{"compound": "vertical WS₂/PtSTe heterostructure of monolayers", "method": "HSE06 with r²SCAN's spin-orbit shift", "calculated energy gap of PtSTe [eV]": 1.23, "calculated energy gap of WS₂ [eV]": 2.04}